transition-state theory on rev-vdW-DF2//r2SCAN+rVV10 predicts that the reaction MoOCl4 → MoOCl4* (in which the surface's O-H bond parts) on amorphous HfO2 with 6.7 OH/nm² (surface cell area 1.19 nm², p = 10 Pa) (remark: this method missed its lab check on sticking probabilities; a structure isn't fully relaxed; includes a rearrangement of the surface; its electronic state is in doubt; one patch of a glass that a learned potential made; other bonds change too; with estimated vibrations) has a log10 of the site-normalised net rate (s⁻¹) at 150 °C, parallel reactions not considered of -7.0, a log10 of the site-normalised net rate (s⁻¹) at 250 °C, parallel reactions not considered of -3.3, a log10 of the site-normalised net rate (s⁻¹) at 350 °C, parallel reactions not considered of -1.2 and a log10 of the site-normalised net rate (s⁻¹) at 450 °C, parallel reactions not considered of -1.3.